Computed values

Within r²SCAN+rVV10, NbRbCsCl6 [P-31c] is found to have an average Bader volume of Cs of 38.4 Å3, an average Bader volume of Rb of 29.4 Å3, an average Bader volume of Nb of 12.1 Å3 and an average Bader volume of Cl of 34.2 Å3.